Q: What does DFT-r2SCAN give for a Ga atom (bonded to 4 O; 2.35 Å from the defect) at an O vacancy (charge 0; the missing O was bonded to 3 Ga; nearest metals Ga at 1.4 Å, Ga at 1.9 Å, Ga at 2.3 Å, In at 3.4 Å and Ga at 3.7 Å) in amorphous In-Ga-O with In:Ga = 1:1 (remark: such values missed their lab check; a learned potential made the glass)?
A: The quadrupole coupling C_Q of ⁷¹Ga is 18.4 MHz and the field-gradient asymmetry η is 0.62.

Q: What does transition-state theory on HSE06-D3(BJ)//r2SCAN+rVV10 with a ωB97M-V cluster correction give for the etch step (*Ge)2(*GeH)GeBr + HBr(g) → (*Ge)2GeBr2 + *GeH2 (HBr breaking the Ge-Ge dimer bond) on Ge(100)(2×1) with two H atoms per dimer (one on each Ge) (1.28 nm² cell) (remark: r2SCAN+rVV10 missed its lab check on barriers)?
A: The log10 of the rate of crossing the barrier in s⁻¹ (from the gas at 1 Torr, per free site, 25 °C) is -18.7, the log10 of the rate of crossing the barrier in s⁻¹ (from the gas at 1 Torr, per free site, 250 °C) is -9.3, the log10 of the rate of crossing the barrier in s⁻¹ (from the gas at 1 Torr, per free site, 600 °C) is -4.2, the log10 of the rate constant of crossing the barrier in s⁻¹ (from the adsorbed state, 25 °C) is -12.2 and the log10 of the rate constant of crossing the barrier in s⁻¹ (from the adsorbed state, 250 °C) is -1.5.

Q: What does DFT-r2SCAN give for interstitial Ru at the 90° Shockley partial in elemental silicon (Fd-3m) (Burgers vector 1/6⟨112⟩, line along ⟨110⟩, glide plane (111), core structure: glide set, with the double-period reconstruction, one defect per 15.4 Å of line) (remark: not checked against measurements)?
A: The transition level above the bulk valence band (0/-1, at the core) is 0.54 eV and the transition level above the bulk valence band (0/-1, in the bulk) is 0.77 eV.

Task: estimate the DFT-r2SCAN result for the germanium–vacancy complex (Ge_Si–V_C) in 4H-carborundum (on the hexagonal site of Si and the quasi-cubic site of C, net spin 1 μB at charge -1 and 0 μB at charge -2) (remark: such values missed their lab check).
Answer: relaxation energy (charge -1, from the geometry of charge -2) 0.57 eV, Huang Rhys factor (charge -1, from the geometry of charge -2) 20, effective phonon energy (charge -1, along the -1/-2 configuration coordinate) 25 meV, relaxation energy (charge -2, from the geometry of charge -1) 0.66 eV, Huang Rhys factor (charge -2, from the geometry of charge -1) 18 and effective phonon energy (charge -2, along the -1/-2 configuration coordinate) 34 meV

Q: What does r2SCAN+rVV10 give for 1L-ZrS2 on polar 1L-CuGaP2Se6 (√3×√3 on 1×1 cells, rotated by 30°, the polar layer strained to fit, the polar layer's dipole away from ZrS2, which lies on its side without the Cu) (remark: not checked against measurements)?
A: The valence band maximum relative to the vacuum above (at Γ in the supercell's folded zone) is -6.102 eV, the share of the valence band maximum on layer 1 from the bottom is 100 %, the share of the valence band maximum on layer 2 from the bottom is 0.00 %, the conduction band minimum relative to the vacuum above (at M in the supercell's folded zone) is -5.293 eV, the share of the conduction band minimum on layer 1 from the bottom is 2 % and the share of the conduction band minimum on layer 2 from the bottom is 98 %.

Q: What does harmonic transition-state theory on optB88-vdW//rev-vdW-DF2 give for the reaction MoO2Br2* → MoOBr2* + O* on Si-terminated Mo3Si(110) precovered with 3.7 N(CH3)2 per nm² (1.35 nm² cell) (remark: the same calculation in rev-vdW-DF2 missed its lab check on clean surfaces' barriers; the layer rearranges into a higher form than its reference, and a lower one may exist; the search may have missed a lower arrangement of the layer; may be too fast, as any rise to the separated fragments isn't counted)?
A: The log10 of the forward rate constant in s⁻¹ (200 °C) is 7.5, the log10 of the forward rate constant in s⁻¹ (300 °C) is 8.5, the log10 of the forward rate constant in s⁻¹ (400 °C) is 9.2 and the log10 of the reaction probability per collision from the gas (300 °C, if the layer doesn't block it) is 0.0.

Task: estimate the r2SCAN on r2SCAN+rVV10 geometries result for a Ru atom (bonded to H and 6 C, and to 2 Si and Ni of the surface) of intact adsorbed Ru(EtCp)2 on pristine NiSi(010) in the Pnma setting with b as the smallest lattice parameter (coverage 0.44 per nm²) (remark: the thin slab distorts; the surface is metastable, as it has a lower form; partly dissociated, with a bond stretched by over 18%).
Answer: Bader charge of Ru (ground state) 0.00 e, Bader charge of Ru (with the core hole, counting its charge) -0.27 e and adsorbate's gain of Bader electrons with the core hole (which overstates the charge transfer) 1.06

Task: estimate the r2SCAN on HSE06 geometries result for a manganese-for-germanium substitution (Mn_Ge) in rutile germanium(IV) oxide (charge 0, spin 3/2, about D2h symmetry, nucleus: O with 2 Ge at 1.87 to 1.91 Å and 1 Mn at 1.88 Å, 1.88 Å from the atom with the most spin, mean of 4 alike) (remark: in a test radical the isotropic part was over 25% off the all-electron value).
Answer: isotropic ¹⁷O hyperfine coupling a -1.16 MHz and axial ¹⁷O hyperfine coupling b (A∥ = a + 2b) -3.14 MHz

Task: estimate the r2SCAN ΔSCF on r2SCAN+rVV10 geometries result for a surface Ir atom (bonded to 9 Ir, and to Cl and W of the adsorbate; 1.2 Å below the adsorbate-free surface's top heavy atom) beside reacted WOCl4 (split into Cl3OW (on Ir and O) and Cl (on Ir)) on Ir(111), with a quarter layer of O in fcc hollows (2×2) (coverage 0.98 per nm²) (remark: its lab check passed, but had no case like this; other products may be lower).
Answer: core-level Ir 4f7/2 binding energy (from the Fermi level, calibrated to one measured line) 60.45 eV, core-level Ir 4f7/2 binding-energy shift (relative to the substrate's own line) -0.36 eV, initial-state part of the Ir 4f7/2 shift (relative to the substrate's own line) -0.36 eV and final-state (screening) part of the Ir 4f7/2 shift (relative to the substrate's own line) 0.00 eV

Task: estimate the RPBE on r2SCAN geometries result for interstitially incorporated W in amorphous W50Si20N30 (relaxed from the largest voids, mean over sites) (remark: not checked against measurements; a learned potential made the glass; an estimate, as the glass settled further at some sites).
Answer: solution energy (against bulk W) 0.71 eV

Q: What does HSE06 ΔSCF on r2SCAN+rVV10 geometries give for a Cl atom (bonded to Si, and to Hf of the surface; accepting an H bond from O; one of 2 alike) of intact adsorbed SiCl4 on hydroxylated (001) face of monoclinic-phase HfO2 bearing 7.6 bridging OH groups per square nanometer (coverage 0.95 per nm²) (remark: not checked against measurements)?
A: The core-level Cl 2p3/2 binding-energy shift (relative to Cl bonded to Si in gaseous SiCl4) is -2.78 eV.

Task: estimate the r2SCAN on HSE06 geometries result for the aluminum–fluorine complex (Al_Si–F_O) in sinoite (disilicon dinitride oxide) (charge -1, spin 1/2, about C1 symmetry, nucleus: N with 2 Si at 1.69 to 1.70 Å and 1 Al at 1.87 Å, 3.72 Å from the atom with the most spin) (remark: this charge is never the stable one; in a test radical the isotropic part was over 25% off the all-electron value).
Answer: isotropic ¹⁴N hyperfine coupling a 19.4 MHz and axial ¹⁴N hyperfine coupling b (A∥ = a + 2b) 1.66 MHz

Q: What does r2SCAN+rVV10 give for a wurtzite Zn0.67Mg0.33O(0001) film sandwiched between N-terminated HfN(111) electrodes under short-circuit conditions (8 cation planes thick, ordered alloy with zigzag chains of the rarer cation, rock-salt HfN strained to fit the film, abrupt single-domain model, at the interface that the polarization points toward) (remark: not checked against measurements; an electrode reconstructed)?
A: The areal density of contacts from the film's Zn to the electrode's Hf is 22.0 per nm², the shortest length of contacts from the film's Zn to the electrode's Hf is 3.47 Å, the mean length of contacts from the film's Zn to the electrode's Hf is 3.48 Å, the areal density of contacts from the film's Mg to the electrode's Hf is 11.0 per nm², the shortest length of contacts from the film's Mg to the electrode's Hf is 3.53 Å and the mean length of contacts from the film's Mg to the electrode's Hf is 3.53 Å.

Q: What does r2SCAN ΔSCF give for Hf on Ga's site next to Mg on Ga's site in β-Ga2O3 (C2/m) (charge 0, on the Ga site with 6 O at 1.94 to 2.07 Å, atom: Hf with 6 O at 1.97 to 2.19 Å, part of the defect) (remark: such values missed their lab check, which had only other elements; the frozen core may make Hf's shifts 10 to 20% too large)?
A: The core-level Hf 4f binding-energy shift (relative to Hf on Ga's site at charge +1) is -0.53 eV, the initial-state part of the Hf 4f shift (relative to Hf on Ga's site at charge +1) is -0.55 eV and the final-state (screening) part of the Hf 4f shift (relative to Hf on Ga's site at charge +1) is 0.02 eV.

Task: estimate the ωB97M-V/C-PCM//B3LYP-D4 result for the water-induced splitting of the Si–N linkage of SiF3-NHSiH3 (a molecular model of silicon nitride) in aqueous media (2 further explicit waters, in pure water, associative path) (remark: this method missed its lab check).
Answer: Gibbs energy of the third intermediate relative to the separated reactants (adduct, 25 °C) 27.1 kJ/mol, Gibbs energy of the fourth transition state relative to the separated reactants (H transfer, 25 °C) 30.7 kJ/mol, Gibbs energy of the fourth intermediate relative to the separated reactants (adduct, 25 °C) -19.1 kJ/mol and Gibbs energy of the product complex relative to the separated reactants (25 °C) -47.4 kJ/mol

Task: estimate the rev-vdW-DF2 result for RhCp(CO)2 adsorbed on Rh(111) precovered with 7.6 CO per nm² (1.57 nm² cell).
Answer: net Bader charge on the adsorbate 0.30 e, work function change on adsorption -0.94 eV and highest harmonic wavenumber of the adsorbate 3188 cm-1

Task: estimate the RPBE ΔSCF on r2SCAN+rVV10 geometries result for a surface Ru atom (bonded to 9 Ru, and to N of the adsorbate; 1.1 Å below the adsorbate-free surface's top heavy atom) beside intact adsorbed HNEt2 on Ru(0001), with a quarter layer of O in hcp hollows (2×2) (coverage 0.99 per nm²) (remark: its lab check passed, but had no case like this).
Answer: core-level Ru 3d5/2 binding energy (from the Fermi level, calibrated to one measured line) 279.68 eV and core-level Ru 3d5/2 binding-energy shift (relative to the substrate's own line) -0.32 eV

Task: estimate the r2SCAN on r2SCAN+rVV10 geometries result for a Sb atom (in a molecule with no bond to the surface; bonded to 3 O) of intact adsorbed Sb(OEt)3 on α-cristobalite SiO2(101) with 4.9 single silanols per nm² (coverage 0.61 per nm²).
Answer: Bader charge of Sb (ground state) 1.92 e

Task: estimate the RPBE//rev-vdW-DF2 result for Ru(dmbd)(CO)3 adsorbed on Al-terminated RuAl(100) precovered with 6.2 CH3 per nm² (1.61 nm² cell, dmbd: 2,3-dimethylbutadiene) (remark: the same calculation in rev-vdW-DF2 missed its lab check on clean surfaces; it binds differently on the clean surface).
Answer: change in adsorption energy from the clean surface (positive if weaker) 0.28 eV

Task: estimate the DFT-HSE06 result for missing O atom near the interface of a GeO2 film on Ge(111) (3.6 Å into the amorphous GeO2 from interface 1, at a site bonded to 2 Ge) (remark: one site in one model; this method missed its lab check).
Answer: isotropic Ge-73 hyperfine coupling of the atom with the most spin (charge state -1) -552.0 MHz

Q: What does DFT-r2SCAN give for the 11 non-hydroxyl O atoms (those within 4 Å of the defect) at interstitial H (charge -1; as a hydroxyl; nearest metals In at 2.5 Å, Zn at 2.6 Å, In at 2.7 Å, In at 2.7 Å and Zn at 2.8 Å) in amorphous In-Ga-Zn oxide (In:Ga:Zn = 1:2:1) (remark: not checked against measurements; a learned potential made the glass; it may ionize in a larger cell; metals trap two of the electrons, and in HSE06 such forms are almost never as stable as charge +1; includes a lasting rearrangement of the glass; without the cell's charged background, about 0.2 eV higher per unit of positive charge)?
A: The mean initial-state O 1s binding-energy shift (relative to the same atoms without the defect) is 0.00 eV.

Q: What does DFT-HSE06 give for gallium vacancy near the heterointerface of pseudomorphic Al0.25Ga0.75N grown on GaN(0001) (1.6 Å into the Al0.25Ga0.75N from interface 1, the Ga face, (0001), of GaN against Al0.25Ga0.75N, at a site bonded to 4 N) (remark: one site in one model; this method missed its lab check)?
A: The vertical level above valence band of GaN (charge -1 to -2) is 2.36 eV, the relaxation energy after the vertical transition (charge -1 to -2) is 0.63 eV, the vertical level above valence band of GaN (charge -2 to -1) is 1.20 eV, the relaxation energy after the vertical transition (charge -2 to -1) is 0.53 eV and the mass-weighted displacement ΔQ between the charge states (-1/-2) is 1.6 amu^½ Å.

Q: What does ωB97M-V//ωB97X-D3(BJ) give for the gas-phase dissociative electron attachment e⁻ + Te(NH2)(OtBu) → Te(NH2)⁻ + OtBu (remark: not checked against measurements)?
A: The thermochemical threshold energy at 0 K is 0.81 eV.

Task: estimate the DFT-HSE06 result for Tc on Si's site in β-Si3N4 (P63/m) (charge -2, spin 1/2, about C1 symmetry, nucleus: Tc with 5 N at 1.96 to 2.45 Å, part of the defect and with the most spin) (remark: not checked against measurements).
Answer: quadrupole coupling eQVzz/h of ⁹⁹Tc 47.8 MHz and field-gradient asymmetry η 0.56

Task: estimate the r2SCAN+rVV10 result for a (111) superlattice of perovskite BaTiO3 and CaTiO3 (2 and 2 cation planes in turn, stress-free, space group R3, pseudocubic axes a ≤ b ≤ c) (remark: not checked against measurements).
Answer: lattice constant a 3.918 Å, lattice constant b 3.919 Å, lattice constant c 3.919 Å, volume per formula unit 60.17 Å³, mean bond angle at the anions that join octahedra 165.4 degrees and largest deviation of a cell angle from 90° 0.1 degrees

Task: estimate the ωB97X-D3(BJ) result for the transition state of the gas-phase reaction CoCp2 + Si(OH)3(Si(OH)3) → Co(Si(OH)3)Cp + Si(OH)3(cyclo[CHCHCHCHCH]) (quartet path; second reactant: a molecular model of an oxygen vacancy, which is an Si-Si bond; surface modeled: silica) (remark: another of the model's groups binds in the highest saddle, which may lie too low).
Answer: magnitude of the imaginary frequency 109 cm-1, Co-Si distance (additional bond between the two reactants) 2.67 Å, Co-Si Mayer bond order (additional bond between the two reactants) 0.31, total Hirshfeld charge on the first reactant's atoms 0.21 e and net spin population on the first reactant's atoms 2.89

Q: What does B2GP-PLYP-D3(BJ)//ωB97X-D3(BJ) give for the gas-phase dissociative ionization e⁻ + PdMe2(PMe3) → PdMe2 + PMe3⁺ + 2 e⁻ (remark: not checked against measurements)?
A: The thermochemical threshold energy at 0 K is 9.10 eV.

Q: What does r2SCAN+rVV10 give for the reaction H* + H* → H2(g) (recombinative desorption) at two top atoms that face each other across a trough (Al-H and As-H) on otherwise clean AlAs(110) (1.36 nm² cell) (remark: this method missed its lab check on barriers)?
A: The activation barrier is 0.58 eV and the reverse barrier (from the adsorbed products) is 0.86 eV.

Task: estimate the rev-vdW-DF2 result for the reaction Cu(P(CH3)3)(Cp)* → Cu(cyclo[CCHCHCHCH])(P(CH3)3)* + H* on Al-terminated θ-CuAl2(001) precovered with 3.3 (Cp) per nm² (1.83 nm² cell) (remark: the surface itself rearranges; the layer rearranges into a higher form than its reference, and a lower one may exist; the search may have missed a lower arrangement of the layer).
Answer: C-H distance in the transition state (breaking bond) 1.63 Å, magnitude of the transition state's imaginary frequency (rigid slab) 1175 cm-1, net Bader charge on the adsorbate in the transition state -1.70 e and zero-point correction to the forward barrier -0.18 eV

Task: estimate the DFT-HSE06 result for Si adatom on free-standing monolayer WSi2N4 (remark: such sites, shapes and spins missed their lab check).
Answer: net spin moment (charge +1) 1 μB, net spin moment (charge 0) 2 μB and net spin moment (charge -1) 1 μB

Task: estimate the r2SCAN+rVV10 result for the reaction Hf-O + HCl → Hf-Cl + H-O of one molecule with one Hf-O bond in Hf2Si2O5N2 with an amorphous structure (at one 2.24 Å bond picked for a low transition state, with the attacked Hf bonded to 3 O and 2 N, and the leaving O to 1 Si and 2 Hf at angles of 110° and 112° to the bond, before the molecule comes) (remark: a learned potential made the glass).
Answer: Bader charge of the attacked Hf 2.42 e and Bader charge of the leaving O -1.52 e

Q: What does rev-vdW-DF2 give for solid Mo(C5H5)(allyl)(CO)2 (molecular crystal, space group P21/c, 8 formula units per primitive cell, hypothetical packing copied from the Cr analogue, an ordered model of a disordered crystal) (remark: this method missed its lab check on differences between like compounds; melting and decomposition are ignored; this method overstates metal-organics' vapor pressures, on average over tenfold; this functional's sublimation energies depend on the pseudopotentials)?
A: The log10 of the vapor pressure in Pa (25 °C) is -0.3, the log10 of the vapor pressure in Pa (75 °C) is 1.9, the log10 of the vapor pressure in Pa (125 °C) is 3.6 and the sublimation temperature at a vapor pressure of 1 Torr is 353 K.